At the PBEsol level, Ru substituting for Ag in AgAlS2 (P3m1) (1 in 9) shows a ΔE$_{sub}$ of 2.6 eV. At the HSE06 level, Ag substituting for Au (6-fold site) in Au7CuIn2Sb2 (Fmmm) (1 in 14) shows a ΔE$_{sub}$ of 0.6 eV. According to HSE06, Ge-site Sn (Sn$_\text{Ge}$) in trigonal InGeO$_3$ (P$\bar{3}$1m) (on 1 of 6 sublattice sites) (remark: doubtful: it includes the strain energy of another functional's geometry) has a ΔE$_{sub}$ of 0.7 eV. According to MS1, Ge_Hg in stannite SnHgCu2Te4 (sublattice concentration 1/4) (remark: doubtful: it includes the strain energy of another functional's geometry) has a ΔE$_{sub}$ of 1.0 eV. At the r2SCAN level, vanadium-site Nb (Nb$_\text{V}$) in monoclinic ScAgV$_2$O$_7$ (C2) (on 1 of 6 sublattice sites) shows a ΔE$_{sub}$ of -0.7 eV. At the r2SCAN+SOC level, Y-site Zr (Zr$_\text{Y}$) in trigonal Mg$_3$Y$_3$RhCuZn (P3) (on 1 of 9 sublattice sites) (remark: doubtful: it includes the strain energy of another functional's geometry) shows a ΔE$_{sub}$ of 0.5 eV. At the r2SCAN+rVV10 level, Mo-site Sb (Sb$_\text{Mo}$) in tetragonal HfMoO$_4$ (I4$_1$/amd) (on 1 of 4 sublattice sites) shows a ΔE$_{sub}$ of 2.6 eV. According to LDA, S-site As (As$_\text{S}$) in orthorhombic AgHgSBr (Pmma) (on 1 of 8 sublattice sites) (remark: doubtful: it includes the strain energy of another functional's geometry) has a ΔE$_{sub}$ of 1.3 eV.